## gaseous MoS3⁺, doublet, rearranged, cation of: molybdenum trisulfide
ωB97X-D3(BJ) results
shortest d(Mo–S): 2.042 angstrom